Simulation summary

Within r2SCAN+rVV10, a gain peak (mostly the O-H stretch of hydrogen-bonded OH bonded to Si; the higher in wavenumber of 2 such) in the infrared difference spectrum (after less before, reacting groups only, field normal to the surface, 20 cm-1 line width) of the step O-SiMe3* + SiH(NMe2)3 → O-SiH(NMe2)2* + SiMe3(NMe2) (earlier: SiMe3(NMe2) binds at O-H and loses NMe2 as HNMe2) on (101) surface of α-cristobalite SiO2 with 4.9 Q³ silanols/nm² (cell covering 1.6 square nanometres) (remark: not checked against measurements; the product may have lower forms) is found to have an infrared intensity gained (per cell, as that of one line of the same height) of 16 km/mol.

A gain peak (mostly the C-H stretch of CH2 bonded to C and N) in the infrared difference spectrum (after less before, reacting groups only, field normal to the surface, 20 cm-1 line width) of the step Si-H* + Hf(NEt2)4 → Si-Hf(NEt2)3* + HNEt2 on Si(100)-(2×1):H with one H bonded to each Si of every dimer (cell covering 1.2 square nanometres) was studied in r2SCAN+rVV10 (remark: not checked against measurements; the product may have lower forms), where its infrared intensity gained (per cell, as that of one line of the same height) equals 44 km/mol.

Within r2SCAN+rVV10, a gain peak (mostly the antisymmetric deformation of CH3 bonded to C; the higher in wavenumber of 2 such) in the infrared difference spectrum (after less before, reacting groups only, field normal to the surface, 20 cm-1 line width) of the step O-H* + GaEt3 → O-GaEt2* + C2H6 on HfO2(-111) (monoclinic, hydroxylated, terminal OH 2.3/nm², bridging OH 2.3/nm²) (cell covering 1.3 square nanometres) (remark: not checked against measurements; the product may have lower forms) is found to have an infrared intensity gained (per cell, as that of one line of the same height) of 4.8 km/mol.

A gain peak (mostly the umbrella of CH3 bonded to C) in the infrared difference spectrum (after less before, reacting groups only, field normal to the surface, 20 cm-1 line width) of the step O-H* + Hf(NEtMe)4 → O-Hf(NEtMe)3* + HNEtMe on germanium (100)-(2×1) surface with one OH group and one hydrogen atom per dimer and the groups lined up on one side of the row (cell covering 1.3 square nanometres) was studied in r2SCAN+rVV10 (remark: not checked against measurements; the product may have lower forms), where its infrared intensity gained (per cell, as that of one line of the same height) equals 5.2 km/mol.